A complex of the hydrogen interstitial and carbon substituting for silicon (H_i–C_Si) in α-quartz silicon(IV) oxide (space group P3221, no. 154) (charge -1, C1 symmetry, local vibrational mode: the 6th highest of 6, in a phonon gap) was studied in r²SCAN, where its fractional contribution of the defect's carbon atom to the kinetic energy of the mode equals 0.45, its fraction of the mode's kinetic energy on one O atom 1.40 Å from the defect C atom equals 0.15, its fraction of the mode's kinetic energy on one O atom 1.41 Å from the defect C atom equals 0.13, its fractional contribution to the mode kinetic energy from a Si atom in the neighbourhood of the defect equals 0.07, its fractional contribution of the defect's hydrogen atom to the kinetic energy of the mode equals 0.05 and its vibration angle of the defect's C atom with respect to the c-axis equals 63 deg.

Within PBEsol on rescaled r2SCAN geometries, the Al-Ru pair (Al on Cu's site and Ru on Cu's site) in Cu (space group Fm-3m) (108-site supercell) (remark: the same calculation in r2SCAN missed its lab check on indium's pairs in Cu and Ag) is found to have a binding energy of the lowest-energy configuration found (positive = attractive) of 0.246 eV.